Computed values

1. fluorine substituting for oxygen in amorphous indium gallium zinc oxide (In:Ga:Zn = 10:1:1), at an O site originally bonded to Ga at 1.86 Å, Ga at 1.87 Å, Zn at 1.97 Å: r²SCAN (remark: a learned potential made the glass; not checked against measurements; one site in one model; includes a lasting rearrangement of the glass) Fermi level, counted upwards from the conduction band minimum, at which the ion takes two electrons and parts into a neutral O vacancy and a distant ion (charge +1) 1.32 eV
2. otherwise clean GaAs(001)-β2(2×4) surface, reaction C(CH3)3* → H* + CH2C(CH3)2(g) (β-hydride elimination; the group's β H atom goes to the Ga atom that bore the alkyl) at a threefold atom at the trench's edge and the dimer atom that it bears (Ga-C(CH3)3 and bare As), 2.55 nm² cell: rev-vdW-DF2//r2SCAN+rVV10 (remark: not checked against measurements) overall reaction energy, products separated 1.24 eV, surface reaction energy excluding product desorption 0.87 eV, energy cost of desorbing the gaseous product from the surface 0.37 eV
3. α-cristobalite SiO2(101) with 4.9 single silanols per nm², band of the torsion of OH bonded to Si (one mode per cell) at the reacting site before the step O-HfCl3* + HCOOH → O-HfCl2(O2CH)* + HCl (earlier: HfCl4 binds at O-H and loses Cl as HCl), 1.6 nm² cell: rev-vdW-DF2 (remark: not checked against measurements) infrared band strength per cell for out-of-plane polarisation 2.9 km/mol
4. Ru (Fm3̄m), in uniaxial strain normal to (100), lateral lattice held: r²SCAN (remark: run without spin, though a magnetic state lies lower at the highest stress; past the first instability in r2SCAN) strain energy at 9% tensile strain 143.4 meV/atom, strain energy at 12% tensile strain 241.9 meV/atom, strain energy at 15% tensile strain 357.6 meV/atom, strain energy at 18% tensile strain 486.2 meV/atom, strain energy at 21% tensile strain 623.8 meV/atom, strain energy at 24% tensile strain 766.2 meV/atom